Simulation summary

Within r²SCAN, Ni3Sc3Zn (Cmcm, #63) is found to have a mean atoms-in-molecules (AIM) charge on Sc of 1.48 e, a mean atoms-in-molecules (AIM) charge on Ni of -1.33 e and a mean atoms-in-molecules (AIM) charge on Zn of -0.44 e.
Within r²SCAN, CaCo2Si3 (Cmcm, #63) is found to have a modulus of rigidity of 77.4 GPa, an E-modulus of 197 GPa, a Poisson ratio (ν) of 0.27, a calculated density of 4.72 g/cc, a hydrostatic bulk modulus of 143 GPa and an A^U of 0.28.
Within r²SCAN, CoZr3 (Pnma, #62) is found to have a 4d orbital population per Zr atom (occupied states) of 3.1, a Zr 4d-band center vs. EF (occupied states) of -1.73 eV, a 3d orbital population per Co atom (occupied states) of 7.9 and a Co 3d-band center vs. EF (occupied states) of -2.14 eV.
CoGa5Tb (P4/mmm, #123) was studied in r²SCAN, where its mean atoms-in-molecules (AIM) charge on Tb equals 1.34 e, its mean atoms-in-molecules (AIM) charge on Co equals -0.56 e and its mean atoms-in-molecules (AIM) charge on Ga equals -0.15 e.
Within r2SCAN+rVV10, Ba2GaSb2 (C2/m) is found to have a DOS at EF with SOC of 0.60 per eV per atom.
Within r²SCAN, CePd2Sn2 (P21/m) is found to have a logarithmic volume derivative of the magnetic moment of 0.48 and a hydrostatic bulk modulus of 97.7 GPa.
As2LaLi3 (P-3m1, #164) was studied in r²SCAN, where its hole effective mass in the ab plane equals 1.2 m₀ and its c-axis hole mass mh,c equals 0.25 m₀.
kieserite-type FeSO4·H2O was studied in HSE, where its size of the largest magnetic moment inside any iron atomic sphere equals 3.48 Bohr magnetons.